Simulation summary

Sr2HgO2Br2 in C2/m by r2SCAN → mean Bader atomic volume of strontium 18.7 Å^3, mean Bader atomic volume of mercury 23.4 Å^3, mean Bader atomic volume of oxygen 15.7 Å^3, mean Bader atomic volume of bromine 36.4 Å^3
LaFeGe in P4/nmm by r2SCAN → mean Bader atomic volume of lanthanum 25.4 Å^3, mean Bader atomic volume of iron 14.1 Å^3, mean Bader atomic volume of germanium 25.1 Å^3
double perovskite Ba2NiMoO6 in Fm-3m by r²SCAN+U → mean Bader atomic volume of barium 20.8 Å^3, mean Bader atomic volume of nickel 8.9 Å^3, mean Bader atomic volume of molybdenum 8.3 Å^3, mean Bader atomic volume of oxygen 12.1 Å^3
ordered TaW0.2Mo0.8 in P4/mmm by r2SCAN → mean Bader atomic volume of tantalum 15.3 Å^3, mean Bader atomic volume of tungsten 19.0 Å^3, mean Bader atomic volume of molybdenum 17.7 Å^3
RbUOS2 in P21/m by r²SCAN+rVV10 → mean Bader atomic volume of rubidium 27.7 Å^3, mean Bader atomic volume of uranium 18.5 Å^3, mean Bader atomic volume of oxygen 18.9 Å^3, mean Bader atomic volume of sulfur 33.3 Å^3
LaMgB in Cmcm by r2SCAN → mean Bader atomic volume of lanthanum 25.2 Å^3, mean Bader atomic volume of magnesium 26.9 Å^3, mean Bader atomic volume of boron 13.4 Å^3
Ba2Au4Ga3Al in P-4m2 by r2SCAN → mean Bader atomic volume of barium 25.4 Å^3, mean Bader atomic volume of gold 28.4 Å^3, mean Bader atomic volume of gallium 17.3 Å^3, mean Bader atomic volume of aluminum 11.5 Å^3
CaGaO(BO3) in Ccc2 by r2SCAN → mean Bader atomic volume of calcium 12.6 Å^3, mean Bader atomic volume of gallium 8.7 Å^3, mean Bader atomic volume of boron 1.6 Å^3, mean Bader atomic volume of oxygen 16.9 Å^3
Mg2Au2Sb in P4/mbm by r2SCAN → mean Bader atomic volume of magnesium 6.1 Å^3, mean Bader atomic volume of gold 29.1 Å^3, mean Bader atomic volume of antimony 28.4 Å^3
Co2Nb2O7 in C2/m by r²SCAN+U → mean Bader atomic volume of cobalt 10.4 Å^3, mean Bader atomic volume of niobium 10.3 Å^3, mean Bader atomic volume of oxygen 15.1 Å^3
Ba2Ag2Se3 in C2/m by r²SCAN+rVV10 → mean Bader atomic volume of silver 21.6 Å^3, mean Bader atomic volume of barium 27.0 Å^3, mean Bader atomic volume of selenium 33.0 Å^3
Au2BiSb in R-3m by r²SCAN+rVV10 → mean Bader atomic volume of gold 24.4 Å^3, mean Bader atomic volume of bismuth 24.6 Å^3, mean Bader atomic volume of antimony 22.1 Å^3
Co2Ni5Cu in Immm by r2SCAN → mean Bader atomic volume of cobalt 10.6 Å^3, mean Bader atomic volume of nickel 10.8 Å^3, mean Bader atomic volume of copper 11.4 Å^3
Cr5Te4Se4 in C2/m by r2SCAN → mean Bader atomic volume of chromium 11.5 Å^3, mean Bader atomic volume of tellurium 33.7 Å^3, mean Bader atomic volume of selenium 27.9 Å^3
Nb10Si3B3 in Fmm2 by r2SCAN → mean Bader atomic volume of niobium 14.8 Å^3, mean Bader atomic volume of silicon 17.5 Å^3, mean Bader atomic volume of boron 11.7 Å^3
Ba2PdPt3As4 in P-4m2 by r2SCAN → mean Bader atomic volume of barium 23.6 Å^3, mean Bader atomic volume of palladium 19.3 Å^3, mean Bader atomic volume of platinum 22.5 Å^3, mean Bader atomic volume of arsenic 19.1 Å^3
Zr2Ni2Si3 in Cmcm by r2SCAN → mean Bader atomic volume of zirconium 13.6 Å^3, mean Bader atomic volume of nickel 13.0 Å^3, mean Bader atomic volume of silicon 16.4 Å^3
IrCu3 in R-3m by r2SCAN → mean Bader atomic volume of iridium 15.4 Å^3, mean Bader atomic volume of copper 11.4 Å^3
cubic KSbF6 by r2SCAN → mean Bader atomic volume of potassium 20.8 Å^3, mean Bader atomic volume of antimony 8.1 Å^3, mean Bader atomic volume of fluorine 16.6 Å^3
V2MnRh3 in Cmmm by r2SCAN → mean Bader atomic volume of vanadium 9.8 Å^3, mean Bader atomic volume of manganese 10.7 Å^3, mean Bader atomic volume of rhodium 17.1 Å^3
SnVS3 in Pnma by r²SCAN+rVV10 → mean Bader atomic volume of tin 20.5 Å^3, mean Bader atomic volume of vanadium 9.3 Å^3, mean Bader atomic volume of sulfur 23.6 Å^3
C6H2N6O2 in P21/c by r²SCAN+rVV10 → mean Bader atomic volume of carbon 7.6 Å^3, mean Bader atomic volume of hydrogen 2.2 Å^3, mean Bader atomic volume of oxygen 17.5 Å^3, mean Bader atomic volume of nitrogen 12.8 Å^3
MoMnRh2 in I4/mmm by r2SCAN → mean Bader atomic volume of molybdenum 13.8 Å^3, mean Bader atomic volume of manganese 10.5 Å^3, mean Bader atomic volume of rhodium 16.1 Å^3
NiRhP6 in C2/m by r2SCAN → mean Bader atomic volume of nickel 11.0 Å^3, mean Bader atomic volume of rhodium 15.6 Å^3, mean Bader atomic volume of phosphorus 16.2 Å^3
Ca2AgIrO6 in P1 by r2SCAN → mean Bader atomic volume of silver 15.6 Å^3, mean Bader atomic volume of calcium 12.0 Å^3, mean Bader atomic volume of iridium 10.7 Å^3, mean Bader atomic volume of oxygen 13.2 Å^3
PuF3 in P63/mmc by r²SCAN+U → mean Bader atomic volume of plutonium 16.6 Å^3, mean Bader atomic volume of fluorine 11.9 Å^3
C8H12N6O6 in P21/c by r²SCAN+rVV10 → mean Bader atomic volume of carbon 6.2 Å^3, mean Bader atomic volume of hydrogen 2.6 Å^3, mean Bader atomic volume of oxygen 16.7 Å^3, mean Bader atomic volume of nitrogen 16.6 Å^3
SrSc2Ga4 in Immm by r2SCAN → mean Bader atomic volume of strontium 18.6 Å^3, mean Bader atomic volume of scandium 13.6 Å^3, mean Bader atomic volume of gallium 27.0 Å^3
Ni3Mn2Nb(PO4)6 in P1 by r²SCAN+U → mean Bader atomic volume of nickel 8.5 Å^3, mean Bader atomic volume of manganese 9.5 Å^3, mean Bader atomic volume of niobium 9.0 Å^3, mean Bader atomic volume of phosphorus 2.9 Å^3, mean Bader atomic volume of oxygen 14.9 Å^3
CoPdPt2O6 in Cmmm by r²SCAN+U → mean Bader atomic volume of cobalt 9.8 Å^3, mean Bader atomic volume of palladium 15.3 Å^3, mean Bader atomic volume of platinum 13.1 Å^3, mean Bader atomic volume of oxygen 10.0 Å^3
Ca3Mn(SO4)2(OH)6·3H2O in P63/mmc by r²SCAN+U → mean Bader atomic volume of calcium 11.8 Å^3, mean Bader atomic volume of manganese 6.7 Å^3, mean Bader atomic volume of hydrogen 1.9 Å^3, mean Bader atomic volume of sulfur 3.5 Å^3, mean Bader atomic volume of oxygen 15.6 Å^3
LaY2Pd9 in R-3m by r2SCAN → mean Bader atomic volume of lanthanum 21.3 Å^3, mean Bader atomic volume of yttrium 15.4 Å^3, mean Bader atomic volume of palladium 18.9 Å^3